Computed values

Zr3N2 (space group Immm, no. 71), (100) surface plane, 9.8 Å thin film by HSE06 (remark: doubtful: it includes the strain energy of another functional's geometry) -> surface energy 2.68 J/m2
MgTi5 (space group P-6m2, no. 187), neutral missing titanium atom (site 2 of 3), 24-site supercell by r2SCAN (remark: doubtful: the cell, or its vacuum, may be too small for this result) -> mean outward shift of the defect site's first shell of neighbours -0.048 Å